Compound	Space group	Case	Functional	Remark	Principal ⁶⁹Ga hyperfine value (smallest in size) [MHz]	Principal ⁶⁹Ga hyperfine value (middle in size) [MHz]	Principal ⁶⁹Ga hyperfine value (largest in size) [MHz]
β-Ga2O3	C2/m	Ge on Ga's site next to a vacancy of Ga, charge -1, spin 1/2, on the Ga site with 4 O at a mean 1.84 Å and the Ga site with 4 O at a mean 1.84 Å, about Cs symmetry, nucleus: Ga with 6 O at 1.91 to 2.12 Å, 2.01 Å from the atom with the most spin	DFT-HSE06	this charge is never the stable one; the isotropic part lacks core polarization	-77.8	-79.4	-80.5
alpha-gallium(III) nitride	-	vacancy–Fe defect pair (Va_N–Fe_Ga), charge +1, spin 5/2, about Cs symmetry, nucleus: Ga with 3 N at 1.92 Å, 3.23 Å from the atom with the most spin	DFT-HSE06	the isotropic part lacks core polarization	9.01	9.47	14.4